RPBE on rescaled r²SCAN geometries run on V2N (space group P-31m), fluorine trapped by the vanadium vacancy (remark: not checked against measurements) finished: log10 of the vacancies per host atom needed to trap half of the F (100 °C) = -28.0, log10 of the vacancies per host atom needed to trap half of the F (400 °C) = -15.9, log10 of the vacancies per host atom needed to trap half of the F (800 °C) = -10.2